Compound, Symmetry, Case, Functional, Remark, Migration barrier [eV]
InGaZnO4, #10, "interstitial calcium diffusion, with its cations ordered, path: the lowest for long-range travel along one line, charge +2", r2SCAN, not checked against measurements, 1.49